Simulation summary

Within optB86b-vdW on r²SCAN geometries, Ti impurity in HfB2 (P6/mmm) (chemical potentials bounded by the elemental phases or spontaneous vacancy formation, competing compounds not considered) (remark: the same calculation in r2SCAN missed its lab check; may not be converged with the cell's size; this route is in doubt) is found to have an equilibrium activation energy for diffusion by the Hf vacancy mechanism, relative to its most stable site (Hf-rich limit) of 10.94 eV and an activation energy for Hf-vacancy-mediated diffusion at equilibrium under B-rich conditions, referenced to the most stable site of 7.82 eV.